Relaxed structures from a DFT study of interstitial Co at the perfect 60° dislocation in Si (Fd-3m)

They can include metastable forms and reference structures, such as a clean host or a free molecule. Learned potentials proposed many of the starting structures, and made any amorphous part.

The defect in the dipole's cell (CoSi576, charge +1, net moment 2 μB), relaxed in r2SCAN:
577
Lattice="18.2425 -18.9558 -1.0481 21.6862 18.9558 0.6063 0 0 15.3992" pbc="T T T"
Si 23.828 -0.403 -0.186
Si 25.97 0.442 -0.2
Si 17.628 -2.761 -0.062
Si 19.826 -16.204 0.013
Si 22.111 -15.403 0.023
Si 22.261 -5.926 0.048
Si 15.478 -3.596 0.007
Si 22.105 -3.561 -0.035
Si 24.314 -2.741 -0.016
Si 15.469 -15.429 0.064
Si 15.636 -13.079 0.136
Si 22.275 -13.034 0.071
Si 24.549 -12.271 0.111
Si 17.843 -12.249 0.089
Si 17.89 -9.889 0.107
Si 24.594 -9.876 0.108
Si 20.102 -9.085 0.082
Si 13.501 -6.828 0.146
Si 20.049 -6.722 0.05
Si 26.842 -6.65 0.12
Si 15.643 -5.948 0.087
Si 29.093 -3.306 0.136
Si 11.299 -3.177 0.143
Si 13.542 -9.146 0.176
Si 26.851 -9.076 0.166
Si 29.096 -5.761 0.183
Si 11.342 -9.871 0.345
Si 31.533 -2.627 0.339
Si 10.893 -0.929 0.331
Si 32.242 -0.315 0.434
Si 9.128 -6.14 0.483
Si 38.795 -0.429 0.512
Si 34.511 0.392 0.515
Si 6.913 -6.781 0.604
Si 9.144 -3.854 0.588
Si 34.932 2.725 0.723
Si 4.99 -2.748 0.756
Si 33.028 6.78 0.885
Si 5.434 -0.412 0.969
Si 7.709 0.309 1.039
Si 1.145 0.41 0.973
Si 30.765 3.866 0.952
Si 30.811 6.151 1.005
Si 8.401 2.618 1.133
Si 28.596 9.869 1.142
Si 29.052 0.907 1.15
Si 28.618 3.15 1.349
Si 10.843 3.288 1.342
Si 10.842 5.742 1.296
Si 26.435 6.822 1.338
Si 13.087 9.058 1.313
Si 26.397 9.139 1.308
Si 24.302 13.067 1.349
Si 17.678 5.911 1.432
Si 24.295 5.936 1.395
Si 13.095 6.632 1.359
Si 19.889 6.709 1.431
Si 19.837 9.072 1.4
Si 15.343 9.859 1.372
Si 22.048 9.877 1.376
Si 22.096 12.236 1.394
Si 15.39 12.253 1.369
Si 17.663 13.02 1.41
Si 24.457 15.418 1.418
Si 15.624 2.724 1.495
Si 22.31 2.747 1.541
Si 17.833 3.545 1.515
Si 24.46 3.584 1.475
Si 17.831 15.389 1.459
Si 20.117 16.185 1.474
Si 13.976 -0.457 1.674
Si 20.541 -0.414 1.724
Si 16.115 0.387 1.662
Si 22.718 0.405 1.73
Si 27.186 -0.299 1.751
Si 18.751 -15.399 1.943
Si 18.756 -3.568 1.879
Si 25.542 -3.501 1.941
Si 14.377 -2.807 1.926
Si 20.94 -2.762 1.868
Si 16.512 -16.238 1.967
Si 18.929 -13.039 2.002
Si 21.168 -12.238 1.996
Si 21.22 -9.871 2.006
Si 16.797 -9.096 2.037
Si 23.458 -9.082 2.022
Si 16.739 -6.743 2.012
Si 23.419 -6.702 1.984
Si 18.923 -5.928 1.967
Si 25.654 -5.886 2.021
Si 12.364 -3.905 2.047
Si 27.784 -2.612 1.997
Si 14.578 -12.259 2.069
Si 14.613 -9.922 2.096
Si 27.974 -9.923 2.11
Si 30.229 -6.621 2.133
Si 12.436 -6.187 2.123
Si 32.517 -5.879 2.238
Si 10.236 -9.159 2.309
Si 32.637 -3.489 2.274
Si 34.986 -2.762 2.345
Si 31.174 0.709 2.258
Si 10.23 -6.859 2.369
Si 35.504 -0.433 2.439
Si 8.125 -2.951 2.548
Si 37.771 0.38 2.455
Si 5.865 -5.964 2.554
Si 5.939 -3.637 2.65
Si 33.957 3.618 2.672
Si 10.846 -0.897 2.776
Si 31.759 2.926 2.78
Si 34.059 5.947 2.777
Si 2.188 -0.4 2.899
Si 4.477 0.404 2.937
Si 8.568 -0.669 2.959
Si 4.953 2.741 2.996
Si 29.712 6.834 2.984
Si 29.698 9.137 3.039
Si 7.3 3.464 3.06
Si 7.42 5.855 3.093
Si 27.547 6.052 3.243
Si 9.709 6.597 3.197
Si 11.963 9.9 3.219
Si 25.308 9.936 3.228
Si 12.151 2.624 3.322
Si 14.287 5.875 3.305
Si 16.522 6.69 3.344
Si 23.191 6.728 3.32
Si 16.483 9.07 3.307
Si 23.137 9.082 3.295
Si 18.721 9.859 3.324
Si 18.773 12.228 3.333
Si 25.344 12.262 3.26
Si 21.014 13.027 3.33
Si 25.55 2.794 3.421
Si 14.399 3.493 3.384
Si 21.178 3.558 3.448
Si 27.633 3.728 3.378
Si 21.008 5.916 3.363
Si 21.19 15.388 3.389
Si 23.433 16.218 3.371
Si 12.691 0.305 3.502
Si 18.996 2.747 3.462
Si 17.223 -0.424 3.629
Si 19.387 0.4 3.62
Si 23.923 -0.394 3.678
Si 26.089 0.486 3.676
Si 22.108 -3.556 3.813
Si 17.636 -2.767 3.795
Si 24.323 -2.742 3.835
Si 19.815 -16.198 3.859
Si 15.464 -15.431 3.903
Si 22.1 -15.395 3.87
Si 22.271 -13.03 3.92
Si 17.841 -12.251 3.936
Si 20.102 -9.085 3.929
Si 20.05 -6.72 3.896
Si 15.642 -5.956 3.942
Si 22.263 -5.923 3.896
Si 15.489 -3.601 3.851
Si 11.221 -2.998 3.857
Si 15.631 -13.077 3.973
Si 24.545 -12.268 3.958
Si 17.89 -9.89 3.955
Si 24.592 -9.876 3.956
Si 26.848 -9.078 4.014
Si 13.513 -6.87 4.05
Si 26.838 -6.653 3.968
Si 29.089 -5.766 4.028
Si 29.077 -3.317 3.977
Si 13.545 -9.181 4.054
Si 11.339 -9.903 4.199
Si 31.501 -2.645 4.183
Si 32.061 -0.312 4.197
Si 9.137 -6.095 4.321
Si 34.401 0.408 4.324
Si 6.924 -6.756 4.448
Si 9.136 -3.797 4.412
Si 38.805 -0.433 4.367
Si 5.015 -2.749 4.622
Si 34.924 2.731 4.565
Si 33.017 6.744 4.738
Si 1.132 0.416 4.817
Si 30.797 3.788 4.775
Si 5.535 -0.424 4.859
Si 30.804 6.085 4.865
Si 7.879 0.289 4.976
Si 8.434 2.625 4.993
Si 28.6 9.891 4.988
Si 10.848 5.746 5.149
Si 26.425 6.859 5.135
Si 26.394 9.169 5.13
Si 10.859 3.296 5.2
Si 24.297 5.943 5.242
Si 13.099 6.634 5.21
Si 13.089 9.059 5.164
Si 15.344 9.859 5.222
Si 22.049 9.877 5.228
Si 22.097 12.238 5.247
Si 15.391 12.253 5.218
Si 24.307 13.063 5.211
Si 15.615 2.724 5.343
Si 28.713 2.984 5.322
Si 24.448 3.588 5.335
Si 17.675 5.907 5.284
Si 19.888 6.706 5.285
Si 19.836 9.072 5.252
Si 17.665 13.014 5.261
Si 17.834 15.38 5.31
Si 24.472 15.418 5.282
Si 20.116 16.183 5.323
Si 22.302 2.752 5.388
Si 17.831 3.539 5.366
Si 13.845 -0.503 5.497
Si 16.012 0.376 5.497
Si 22.713 0.408 5.547
Si 20.55 -0.416 5.555
Si 18.76 -3.572 5.732
Si 20.943 -2.763 5.717
Si 27.236 -0.328 5.668
Si 16.5 -16.236 5.813
Si 18.746 -15.403 5.796
Si 21.165 -12.242 5.848
Si 23.415 -6.708 5.835
Si 18.93 -5.93 5.818
Si 12.293 -3.737 5.81
Si 25.536 -3.513 5.794
Si 14.38 -2.811 5.763
Si 18.924 -13.043 5.852
Si 14.595 -12.274 5.923
Si 21.216 -9.874 5.856
Si 16.802 -9.095 5.887
Si 23.455 -9.087 5.872
Si 16.747 -6.741 5.862
Si 12.388 -6.062 5.939
Si 25.649 -5.895 5.873
Si 27.783 -2.645 5.854
Si 14.63 -9.948 5.956
Si 27.974 -9.919 5.959
Si 30.228 -6.617 5.981
Si 10.242 -9.144 6.147
Si 32.516 -5.876 6.085
Si 32.637 -3.485 6.116
Si 10.223 -6.841 6.207
Si 34.983 -2.76 6.187
Si 35.461 -0.424 6.243
Si 31.358 0.647 6.208
Si 37.747 0.383 6.286
Si 5.882 -5.958 6.409
Si 8.186 -2.949 6.42
Si 29.079 0.878 6.382
Si 5.983 -3.628 6.513
Si 34 3.623 6.542
Si 31.817 2.924 6.626
Si 34.075 5.949 6.631
Si 2.167 -0.395 6.729
Si 4.437 0.416 6.747
Si 4.951 2.747 6.834
Si 29.708 6.848 6.817
Si 8.77 -0.725 6.916
Si 7.299 3.479 6.899
Si 7.419 5.865 6.937
Si 29.704 9.149 6.88
Si 9.709 6.603 7.045
Si 27.577 3.893 7.136
Si 27.503 6.175 7.062
Si 23.142 9.084 7.146
Si 11.963 9.904 7.068
Si 25.326 9.911 7.088
Si 25.362 12.248 7.116
Si 12.154 2.592 7.18
Si 14.395 3.483 7.237
Si 14.284 5.868 7.157
Si 21.016 5.915 7.215
Si 16.518 6.686 7.194
Si 23.2 6.731 7.171
Si 16.48 9.066 7.156
Si 18.717 9.858 7.176
Si 18.769 12.227 7.186
Si 21.008 13.025 7.18
Si 21.18 15.385 7.237
Si 23.417 16.223 7.214
Si 18.999 2.746 7.313
Si 25.564 2.79 7.259
Si 21.184 3.554 7.304
Si 17.222 -0.419 7.445
Si 12.754 0.279 7.425
Si 23.816 -0.406 7.514
Si 19.398 0.399 7.452
Si 25.954 0.437 7.5
Si 17.628 -2.762 7.638
Si 19.826 -16.203 7.704
Si 22.111 -15.403 7.72
Si 20.048 -6.723 7.749
Si 22.259 -5.928 7.747
Si 15.478 -3.597 7.706
Si 22.103 -3.562 7.664
Si 24.311 -2.742 7.682
Si 15.473 -15.433 7.768
Si 15.636 -13.082 7.833
Si 22.274 -13.035 7.769
Si 17.842 -12.25 7.787
Si 24.548 -12.272 7.81
Si 17.889 -9.891 7.805
Si 24.594 -9.877 7.807
Si 20.101 -9.087 7.781
Si 13.5 -6.831 7.845
Si 26.84 -6.653 7.819
Si 15.642 -5.95 7.786
Si 29.089 -3.312 7.834
Si 11.299 -3.177 7.842
Si 13.541 -9.149 7.874
Si 26.85 -9.078 7.865
Si 29.093 -5.764 7.882
Si 11.342 -9.879 8.044
Si 31.529 -2.648 8.042
Si 10.893 -0.929 8.03
Si 32.22 -0.342 8.121
Si 9.128 -6.139 8.181
Si 38.789 -0.427 8.213
Si 34.49 0.388 8.206
Si 6.914 -6.782 8.304
Si 9.144 -3.854 8.286
Si 34.94 2.715 8.437
Si 4.99 -2.747 8.455
Si 30.779 3.848 8.563
Si 33.029 6.77 8.579
Si 5.434 -0.412 8.668
Si 7.709 0.31 8.738
Si 1.142 0.41 8.674
Si 30.814 6.132 8.707
Si 29.017 0.901 8.821
Si 8.4 2.619 8.832
Si 28.597 9.868 8.841
Si 28.635 3.149 9.045
Si 10.843 3.288 9.04
Si 10.842 5.741 8.995
Si 26.439 6.819 9.039
Si 13.087 9.057 9.012
Si 26.398 9.138 9.009
Si 24.301 13.067 9.048
Si 17.677 5.911 9.131
Si 24.297 5.936 9.097
Si 13.095 6.632 9.058
Si 19.889 6.709 9.131
Si 19.836 9.072 9.1
Si 15.343 9.858 9.071
Si 22.047 9.877 9.076
Si 22.096 12.237 9.094
Si 15.39 12.252 9.067
Si 17.662 13.022 9.113
Si 24.457 15.418 9.117
Si 15.624 2.724 9.194
Si 22.316 2.747 9.245
Si 17.832 3.546 9.215
Si 24.468 3.584 9.179
Si 17.827 15.393 9.164
Si 20.115 16.186 9.175
Si 13.977 -0.457 9.373
Si 20.539 -0.414 9.426
Si 27.168 -0.307 9.449
Si 16.116 0.388 9.362
Si 22.717 0.404 9.433
Si 18.77 -15.397 9.641
Si 18.756 -3.569 9.579
Si 25.538 -3.504 9.639
Si 14.377 -2.807 9.625
Si 20.94 -2.762 9.567
Si 16.538 -16.245 9.652
Si 18.932 -13.037 9.7
Si 21.171 -12.237 9.696
Si 21.22 -9.87 9.705
Si 16.796 -9.098 9.736
Si 23.458 -9.082 9.721
Si 16.737 -6.744 9.711
Si 23.418 -6.703 9.684
Si 18.922 -5.929 9.666
Si 25.652 -5.889 9.72
Si 12.365 -3.904 9.746
Si 27.778 -2.618 9.694
Si 14.576 -12.263 9.765
Si 14.61 -9.924 9.796
Si 27.973 -9.925 9.809
Si 30.227 -6.625 9.832
Si 12.436 -6.186 9.822
Si 32.518 -5.889 9.939
Si 31.128 0.672 9.934
Si 10.236 -9.155 10.003
Si 32.635 -3.503 9.976
Si 10.23 -6.856 10.066
Si 34.98 -2.756 10.052
Si 35.482 -0.415 10.136
Si 8.125 -2.95 10.247
Si 37.761 0.379 10.157
Si 5.864 -5.962 10.252
Si 5.939 -3.636 10.348
Si 31.716 2.906 10.426
Si 33.952 3.615 10.385
Si 10.847 -0.897 10.475
Si 34.052 5.947 10.482
Si 2.189 -0.4 10.597
Si 4.478 0.404 10.636
Si 8.568 -0.669 10.658
Si 4.954 2.741 10.693
Si 29.717 6.833 10.68
Si 29.699 9.136 10.738
Si 7.3 3.464 10.759
Si 7.42 5.854 10.792
Si 27.553 6.051 10.946
Si 9.709 6.596 10.896
Si 11.962 9.897 10.918
Si 25.308 9.936 10.927
Si 12.15 2.624 11.021
Si 14.287 5.875 11.004
Si 16.521 6.69 11.044
Si 23.191 6.728 11.019
Si 16.482 9.07 11.007
Si 23.137 9.082 10.994
Si 18.72 9.858 11.024
Si 18.773 12.227 11.033
Si 25.344 12.262 10.959
Si 21.013 13.027 11.03
Si 25.566 2.796 11.125
Si 14.398 3.493 11.083
Si 21.178 3.558 11.148
Si 27.656 3.726 11.078
Si 21.007 5.916 11.063
Si 21.19 15.388 11.087
Si 23.433 16.219 11.071
Si 12.691 0.305 11.202
Si 18.995 2.747 11.161
Si 17.223 -0.424 11.329
Si 19.387 0.4 11.322
Si 23.926 -0.392 11.382
Si 26.095 0.486 11.382
Si 22.109 -3.554 11.513
Si 17.636 -2.766 11.494
Si 24.324 -2.74 11.536
Si 19.824 -16.2 11.559
Si 15.551 -15.41 11.603
Si 22.106 -15.396 11.571
Si 22.272 -13.03 11.619
Si 17.853 -12.244 11.635
Si 20.105 -9.082 11.629
Si 20.051 -6.718 11.596
Si 15.643 -5.954 11.641
Si 22.264 -5.922 11.595
Si 15.489 -3.6 11.551
Si 11.221 -2.997 11.556
Si 15.638 -13.055 11.675
Si 24.546 -12.269 11.658
Si 17.892 -9.884 11.654
Si 24.591 -9.877 11.655
Si 26.847 -9.081 11.714
Si 13.514 -6.866 11.749
Si 26.834 -6.658 11.668
Si 29.084 -5.776 11.728
Si 29.064 -3.33 11.676
Si 13.547 -9.176 11.754
Si 11.339 -9.886 11.897
Si 31.483 -2.679 11.884
Si 32.028 -0.342 11.872
Si 9.136 -6.094 12.019
Si 34.36 0.39 12.036
Si 6.923 -6.754 12.146
Si 9.136 -3.796 12.111
Si 38.805 -0.434 12.063
Si 5.015 -2.748 12.321
Si 35.029 2.766 12.269
Co 32.803 2.28 12.431
Si 30.795 3.804 12.448
Si 33.02 6.765 12.434
Si 1.133 0.416 12.516
Si 5.536 -0.424 12.558
Si 30.814 6.101 12.567
Si 7.88 0.289 12.676
Si 8.434 2.625 12.693
Si 28.599 9.894 12.685
Si 10.848 5.746 12.849
Si 26.424 6.859 12.833
Si 26.394 9.17 12.828
Si 10.858 3.296 12.899
Si 24.296 5.943 12.94
Si 13.099 6.634 12.91
Si 13.089 9.058 12.864
Si 15.344 9.857 12.923
Si 22.048 9.877 12.927
Si 15.392 12.25 12.92
Si 22.098 12.237 12.946
Si 24.308 13.063 12.91
Si 15.613 2.724 13.042
Si 28.727 2.98 13.041
Si 24.449 3.589 13.032
Si 17.674 5.907 12.983
Si 19.887 6.706 12.984
Si 19.836 9.071 12.951
Si 17.664 13.014 12.96
Si 17.834 15.38 13.009
Si 24.473 15.418 12.981
Si 20.116 16.181 13.022
Si 22.303 2.752 13.085
Si 17.829 3.54 13.065
Si 13.845 -0.502 13.196
Si 16.011 0.376 13.197
Si 22.716 0.409 13.249
Si 20.552 -0.415 13.256
Si 18.761 -3.571 13.432
Si 20.944 -2.762 13.418
Si 27.259 -0.322 13.37
Si 16.522 -16.243 13.532
Si 18.761 -15.401 13.498
Si 21.168 -12.24 13.548
Si 23.416 -6.705 13.535
Si 18.931 -5.929 13.518
Si 12.292 -3.736 13.51
Si 25.538 -3.509 13.494
Si 14.38 -2.81 13.463
Si 18.928 -13.04 13.554
Si 14.596 -12.269 13.627
Si 21.218 -9.872 13.556
Si 16.804 -9.092 13.588
Si 23.457 -9.085 13.572
Si 16.747 -6.738 13.562
Si 12.388 -6.06 13.639
Si 25.651 -5.893 13.573
Si 27.786 -2.644 13.556
Si 14.631 -9.943 13.656
Si 27.974 -9.919 13.659
Si 30.228 -6.617 13.682
Si 10.24 -9.138 13.848
Si 32.517 -5.876 13.787
Si 32.638 -3.484 13.819
Si 10.221 -6.836 13.907
Si 34.986 -2.757 13.884
Si 35.463 -0.417 13.946
Si 31.391 0.652 13.894
Si 37.753 0.38 13.983
Si 5.882 -5.957 14.108
Si 8.186 -2.95 14.121
Si 29.107 0.887 14.104
Si 5.982 -3.627 14.213
Si 34.006 3.655 14.229
Si 34.068 5.976 14.328
Si 2.168 -0.396 14.427
Si 4.438 0.416 14.446
Si 31.78 2.982 14.397
Si 4.952 2.746 14.536
Si 29.705 6.854 14.517
Si 8.769 -0.726 14.616
Si 7.3 3.479 14.6
Si 7.419 5.865 14.638
Si 29.702 9.154 14.577
Si 9.709 6.603 14.745
Si 27.574 3.897 14.839
Si 27.501 6.179 14.76
Si 23.142 9.084 14.845
Si 11.963 9.903 14.769
Si 25.325 9.912 14.786
Si 25.362 12.249 14.815
Si 12.153 2.592 14.88
Si 14.395 3.483 14.937
Si 14.284 5.868 14.857
Si 21.015 5.915 14.913
Si 16.518 6.685 14.895
Si 23.199 6.731 14.87
Si 16.48 9.065 14.857
Si 18.718 9.856 14.875
Si 18.77 12.224 14.884
Si 21.009 13.024 14.879
Si 21.182 15.384 14.936
Si 23.418 16.223 14.913
Si 18.997 2.746 15.011
Si 25.563 2.792 14.955
Si 21.181 3.555 15
Si 17.221 -0.419 15.144
Si 12.754 0.279 15.125
Si 19.398 0.399 15.152
